r²SCAN+rVV10 gives tetragonal Ba4 K1 O1 Sb3 in I4/mcm a magnetic moment of 0.00 μB/atom.